DFT results

SrSnC [#129] was studied in HSE12s, where its frequency of the lowest Γ-point optical mode (negative values denote imaginary frequencies) equals 73.03 1/cm. pyrite-type SiO2 was studied in non-SCC DFTB (tight binding), where its frequency of the lowest Γ-point optical mode (negative values denote imaginary frequencies) equals 371.1 1/cm. Within GGA-PBEsol, YRhCuZn [F-43m] is found to have a frequency of the lowest Γ-point optical mode (negative values denote imaginary frequencies) of 96.56 1/cm. Within HSE, AgCuAl [#187] is found to have a frequency of the lowest Γ-point optical mode (negative values denote imaginary frequencies) of -53.84 1/cm.